{"compound": "monoclinic Na2O2·8H2O", "space_group": "No. 15", "method": "r2SCAN+rVV10", "main component Vzz of the EFG tensor at Na [×10²¹ V/m²]": 0.54, "EFG asymmetry parameter η at the Na site": 0.48, "magnitude of the Na quadrupole coupling constant [MHz]": 1.35, "highest nuclear quadrupole resonance frequency of sodium [MHz]": 0.701}
{"compound": "Hf5N2", "space_group": "C2/c", "method": "DFT (r2SCAN)", "main component Vzz of the EFG tensor at N [×10²¹ V/m²]": 0.48, "EFG asymmetry parameter η at the N site": 0.53, "magnitude of the N quadrupole coupling constant [MHz]": 0.235, "highest nuclear quadrupole resonance frequency of nitrogen [MHz]": 0.208}